SiC: 4H-SiC with 2 C, 1 F and 1 N added, in charge state +1, structure 1941b6 / PBEsol / energy relative to the initial configuration -0.79 eV